formula	space group	theory	reflectance dip wavelength [nm]	R at the reflectance dip [%]
TiVMoCo	No. 99	r2SCAN	440	57
SrScZn4	P6/mmm	r2SCAN	560	45
Ti8In	No. 139	r2SCAN	420	50
ZrAuZn11	No. 12	r2SCAN	520	54